According to rSCAN, Al2InGa3As2N4 (P1) (remark: doubtful: it includes the strain energy of another functional's geometry) has an excess enthalpy over a mechanical mixture of P31m Al2InGa3As6 and P31m Al2InGa3N6 of 178.4 meV/atom.